RbZn2SbTe (#107) was studied in HSE06, where its ΔEf equals -0.55 eV atom⁻¹.
Li3Rh2H6 (lithium rhodium hydride) (#139) was studied in r2SCAN, where its ΔEf equals -0.38 eV atom⁻¹.
fcc niobium dihydride was studied in r2SCAN, where its ΔEf equals -0.27 eV atom⁻¹.
Within r2SCAN+rVV10, Y4Ir3Cl2 (I4/mmm) is found to have a ΔEf of -1.32 eV atom⁻¹.
zircon-type ScPO4 (I41/amd) was studied in r2SCAN, where its ΔEf equals -3.16 eV atom⁻¹.
Within r2SCAN, Y2AlSi3 (yttrium aluminum silicide) (#187) is found to have a ΔEf of -0.59 eV atom⁻¹.
Within r2SCAN, Y2ReOs3 (P63/mmc) is found to have a ΔEf of -0.31 eV atom⁻¹.
Within r2SCAN+rVV10, intermetallic HfZrIr (#69) is found to have a ΔEf of -0.73 eV atom⁻¹.
KTi3NbO9 (potassium titanium niobium oxide) (#31) was studied in r2SCAN, where its ΔEf equals -3.12 eV atom⁻¹.
MgGa2Ge2O8 (#2) was studied in r2SCAN, where its ΔEf equals -2.06 eV atom⁻¹.
Within r2SCAN+rVV10, CsPd5AlTe2 (cesium palladium aluminum telluride) (#123) is found to have a ΔEf of -0.68 eV atom⁻¹.
ScZrP2 (R-3m) was studied in r2SCAN, where its ΔEf equals -1.63 eV atom⁻¹.